Simulation summary

| Crystal | System | Theory | Remark | Result |
|---|---|---|---|---|
| clean Ge(001)-2×1 | reaction GeCl4(g) → GeCl3* + Cl* (dissociative adsorption; the two halves go to facing atoms of two dimer rows) at whichever two nearby dimer atoms give the lowest path (bare Ge and bare Ge), 2.56 nm² cell | r²SCAN+rVV10 | - | Ge-Ge distance at the transition state (a bond that the reaction forms) 3.15 Å; Cl-Ge distance at the transition state (a bond that the reaction forms) 3.19 Å; Ge-Cl distance at the transition state (a bond that the reaction breaks) 2.17 Å; lower bound on the transition state's imaginary frequency 63 cm-1 |
| fragmentation Si3H8(a) → SiH3SiH2(a) + SiH3(a) on (210)-oriented TiSi with silicon termination (axis convention b < c < a) | - | harmonic transition-state theory on RPBE//rev-vdW-DF2 | it probably has a faster way to split | log10 of the backward rate constant in s⁻¹ (300 °C, per site at unit coverages) 6.1; log10 of the reaction probability per collision from the gas (300 °C) -1.5 |
| amorphous In-Zn oxide (In:Zn = 1:1) | In atom (bonded to 6 O; to 5 O without the defect; 2.80 Å from the defect) at interstitial H (charge -1; as a hydroxyl; nearest metals Zn at 2.7 Å, In at 2.7 Å, In at 2.8 Å, Zn at 2.8 Å and In at 3.0 Å) | r²SCAN | such values missed their lab check, which had only other elements; a learned potential made the glass; it may ionize in a larger cell; metals trap two of the electrons, and in HSE06 such forms are almost never as stable as charge +1; includes a lasting rearrangement of the glass | quadrupole coupling C_Q of ¹¹⁵In 230 MHz; field-gradient asymmetry η 0.30 |
| amorphous SiO2 with 4.1 OH per nm² | RuO4 adsorbed on a full inhibitor layer of trimethoxy(phenyl)silane (bound by SiPh(OMe)3 + H* → SiC8H11O2* + CH4O; 2.1 per nm²), less one molecule per cell,, 1.45 nm² cell | rev-vdW-DF2//r²SCAN+rVV10 | not checked against measurements; one patch of a glass that a learned potential made; the reference layer relaxed to a lower form; the slab has a lower form | molecular adsorption energy (negative if bound) -0.47 eV |